tetragonal GaAlP2 (space group No. 115) by rSCAN → lowest optical-branch frequency at the BZ center (negative for an imaginary mode) 130.9 1/cm
rhombohedral Co4MgS6 (space group No. 148) by PET-OMat-S (machine-learned potential) → bulk elastic modulus 116 GPa
orthorhombic Zr2PbBaO6 (space group No. 25), -3% biaxial strain in the (001) plane by rSCAN → electron effective mass 0.69 mₑ
tetragonal MnSrSi2 (space group No. 139), at 4 GPa by DFT (PBE) → DOS within ~0.2 eV of E_F 0.661 states/eV per atom, spin polarization around the Fermi energy -29.98 %, maximum spin magnetic moment on a single atom 2.111 μ_B
hexagonal TiKAsCl2 (space group No. 187) by DFT (PBE) → V/N 28.3 A^3/atom
trigonal AuCu2Ag (space group No. 156), +2.4% biaxial strain in the (10-10) plane by EAM (force field) → total energy per atom referenced to zero strain 7.075 meV per atom, avg. in-plane stress (+ = tension) 3.068 GPa
Sn2CO6 (space group C222) by SevenNet-l3i5 (machine-learned potential) → V/N 16.9 A^3/atom
cubic PbGe (space group No. 216) by DFT-LDA → DOS within ~0.2 eV of E_F 0.163 states/eV per atom, ⟨v_F⟩ 8.239 10⁵ m/s